When palladium interstitial embedded in the layer of an unsupported 2H-WSe2 monolayer is calculated with r2SCAN+rVV10 (remark: the same atoms are lower as another defect; not checked against measurements), the binding energy of the free neutral atom to the sheet (positive if bound) is -1.00 eV.